DFT results

When YMgCd (P-62m) is calculated with r²SCAN, the volume is 25.0 Å³ per atom.